{"compound": "CH3CH/Ni(111) adsorption system", "method": "rev-vdW-DF2", "Bader net charge Q_ads [e]": -0.30, "work function change upon adsorption at one adsorbate per 0.85 nm² [eV]": -0.58, "highest harmonic wavenumber of the adsorbate [cm^-1]": 3008}
{"compound": "GaInO4Zn", "space_group": "R3m", "system": "point defect La_In", "method": "r2SCAN", "minimum La–O interatomic distance in charge state 0 [Å]": 2.37, "off-center displacement of La (charge state 0) [Å]": 0.00}
{"compound": "aqueous [Sn(C3H2O4)(OH)2(H2O)2]", "system": "octahedral, singlet, ligand bound by 2 carboxyl O; ligand, in any protonation state: malonate", "method": "B3LYP-D4/C-PCM with no outer waters", "O–H bond length of the H with the most positive partial charge [Å]": 0.975, "ZPVE [kJ/mol]": 342.7, "CN of Sn": 6}
{"compound": "Ge(100)-(2×1), with one SH and one H on each dimer, and every SH on the same side of the row", "system": "recoil ejection of Ge(SH) from the surface, center-of-mass impulse on Ge(SH) along the outward normal, with its Ge atom 2.38 Å below the highest atom and 3 Ge-Ge bonds to the substrate, cell area 1.28 nm², T = 0 K", "method": "r2SCAN", "mean length of its Ge-Ge bonds to the surface (before the kick) [Å]": 2.48, "Ge-S bond length within the group (before the kick) [Å]": 2.24, "S-H bond length within the group (before the kick) [Å]": 1.35, "total Bader charge of the group before recoil [e]": -0.01}
{"compound": "Sr atom inserted into amorphous SiO2", "system": "total cell charge +2, mean over cells of the lowest-energy site", "method": "r2SCAN", "remark": "this method missed its lab check; a learned potential made the glass", "distance from Sr to its nearest neighbor [Å]": 2.59}
{"compound": "pristine Ru(0001)", "system": "reaction [C2H5S]* + Ru(EtCp)2 → EtCp* + [C2H5S]Ru(EtCp) (Ru(EtCp)2 = bis(ethylcyclopentadienyl)ruthenium) at a full inhibitor layer of ethanethiol (bound by EtSH → C2H5S* + ½ H2; 6.3 per nm²), less one molecule per cell,, A = 1.57 nm² per cell", "method": "optB88-vdW//r²SCAN+rVV10", "remark": "not checked against measurements; from a constrained structure, not a true saddle", "energy of the transition state with respect to the separated reactants [eV]": 4.43, "reaction barrier from the adsorbed state [eV]": 5.21}
{"compound": "amorphous indium gallium zinc oxide with an atomic ratio of In:Ga:Zn = 4:1:1", "system": "In atom (bonded to 6 O; 3.64 Å from the defect) at interstitial H (charge -1; as a hydroxyl; nearest metals Ga at 2.4 Å, In at 2.6 Å, In at 2.7 Å, In at 2.8 Å and In at 3.2 Å)", "method": "HSE06 on r²SCAN geometries", "remark": "such values missed their lab check, which had only other elements; a learned potential made the glass; metals trap two of the electrons, and in HSE06 such forms are almost never as stable as charge +1; includes a lasting rearrangement of the glass", "QCC C_Q for In-115 [MHz]": 252}
{"compound": "sodium–vanadium neutral-atom pair in isolation", "system": "b = 0 trajectory on the lowest electronic state found, as a function of relative translational energy", "method": "scalar-relativistic MP2", "remark": "not checked against measurements", "r_min(E = 10 eV) [Å]": 1.406, "r_min(E = 30 eV) [Å]": 1.149, "r_min(E = 100 eV) [Å]": 0.860, "r_min(E = 300 eV) [Å]": 0.606, "r_min(E = 1000 eV) [Å]": 0.4109, "r_min(E = 3000 eV) [Å]": 0.2576}